Simulation summary

We ran PBE on a nanosheet of MoReS$_4$ (+1.6% equibiaxial in-plane strain) and found that its DOS within ~0.2 eV of E$_F$ is 0.588 states/eV per atom, its strain energy is 3.565 meV/atom and its average in-plane stress (tensile positive) is 1.069 N/m.
We ran PW91 on BaGe2P2 (I4/mmm) and found that its DOS within ~0.2 eV of E$_F$ is 0.387 states/eV per atom.
We ran PBE on trigonal WMoCSi (No. 156) (-2% biaxial strain parallel to (0001)) and found that its DOS within ~0.2 eV of E$_F$ is 0.401 states/eV per atom, its average electron speed at the Fermi level is 4.167 10⁵ m/s, its strain energy is 16.26 meV/atom and its mean in-plane stress (negative in compression) is -10.21 GPa.
We ran LAK on hexagonal W$_4$MoN$_5$ (No. 187) (+2% biaxial strain parallel to (0001)) and found that its DOS within ~0.2 eV of E$_F$ is 0.574 states/eV per atom, its strain energy is 16.08 meV/atom and its mean in-plane stress (negative in compression) is 12.20 GPa.
We ran PBE on FeB (Pnma) (no spin) and found that its DOS within ~0.2 eV of E$_F$ is 1.272 states/eV per atom.
When orthorhombic BaVO$_2$S (No. 25) (uniaxial ε_[010] = +2.25%, ε$_⊥$ = 0) is calculated with PBEsol, the DOS within ~0.2 eV of E$_F$ is 0.445 states/eV per atom, the spin polarization near the Fermi level is 78.58 % and the maximum local spin moment is 0.732 μB.
When cubic Sr$_2$NbSnO$_6$ (No. 225) is calculated with PBE, the DOS within ~0.2 eV of E$_F$ is 0.212 states/eV per atom.
When cubic Li$_3$Hg (No. 225) (+1.6% biaxial strain parallel to (110)) is calculated with r²SCAN, the DOS within ~0.2 eV of E$_F$ is 0.390 states/eV per atom and the average electron speed at the Fermi level is 8.425 10⁵ m/s.
We ran r²SCAN on tetragonal CaFeCoP$_2$ (No. 119) and found that its DOS within ~0.2 eV of E$_F$ is 0.411 states/eV per atom.
We ran PBEsol on monoclinic Nb$_3$ZrN$_4$ (No. 12) and found that its DOS within ~0.2 eV of E$_F$ is 0.318 states/eV per atom.
When HfV2W3 (Cmmm) is calculated with PBEsol, the DOS within ~0.2 eV of E$_F$ is 0.995 states/eV per atom.
When monoclinic TaPt$_2$Te$_6$ (No. 12) (under an applied pressure of 3 GPa) is calculated with rev-vdW-DF2, the DOS within ~0.2 eV of E$_F$ is 0.507 states/eV per atom.